Crystal, System, Functional, Shortest bond length from Ni to the ligand's amine N [Å], Longest bond length from Ni to the ligand's amine N [Å], Shortest Ni–O_w bond distance [Å], Length of the longest nickel–water bond [Å]
[Ni(NH₂OH)₃(H₂O)₃]²⁺(aq), "octahedral, triplet, ligand bound by 3 amine N, protonated at O on N ×3; ligand, in any protonation state: hydroxylamine", B3LYP-D4/C-PCM with no outer waters, 2.090, 2.104, 2.126, 2.131